Calculated properties

Within PBE, Hf₂CoPd₃Si₄ (space group C222, no. 21) is found to have a density ρ of 9.221 g cm⁻³, a mean nearest-neighbour (NN) spacing of 2.447 Å, a lattice parameter a of 5.497 Å, a length of lattice vector b of 10.11 Å, a c of 5.493 Å and a mean Pd-site bond distance (CN = 4) of 2.416 Å.

SnZnS2 (space group P-6m2) was studied in rev-vdW-DF2, where its density ρ equals 3.690 g cm⁻³, its mean nearest-neighbour (NN) spacing equals 2.428 Å, its lattice parameter a equals 3.840 Å, its c equals 17.49 Å and its mean Sn-site bond distance (CN = 3) equals 2.637 Å.

Al (space group Ia-3d) was studied in PBE, where its density ρ equals 1.896 g cm⁻³, its mean nearest-neighbour (NN) spacing equals 2.557 Å, its lattice parameter a equals 7.231 Å and its mean Al-site bond distance (CN = 4) equals 2.700 Å. When Al (Fm-3m) is measured, the density is 2707 kg/m³ (293 K).

Within PBE, Hg₂TeS (space group P4̄m2, no. 115) is found to have a density ρ of 7.330 g cm⁻³, a mean nearest-neighbour (NN) spacing of 2.698 Å, a lattice parameter a of 4.484 Å, a c of 6.321 Å and a mean Hg-site bond distance (CN = 4) of 2.746 Å.